Compound & System & Method & Remark & Change in specific resistance relative to the clean grain boundary [fΩ m²] & Sharvin-corrected specific resistance [fΩ m²] & Average probability of electron reflection [%] & Ballistic Landauer conductance per unit area [×10¹⁵ S/m²] \\
\hline
twinned bicrystal of MnP-type NiSi with boron in the interstices of its (110) twin boundary & boundary loaded with 1.47 solute atoms per nm² & LAK + Landauer transport & the same calculation in r2SCAN missed its lab check on pure metals' clean boundaries; may not be converged & 0.4 & 1.59 & 48.8 & 0.3068 \\